First-principles data

Within r²SCAN, Se diffusion along the Σ5 (210)[001] symmetric tilt grain boundary in fcc Ag (remark: this method missed its lab check) is found to have an energy difference between substitutional Se and the most stable state of Se there of 0.00 eV and an energy of interstitial or interstitialcy Se above the most favourable Se configuration there of 0.29 eV.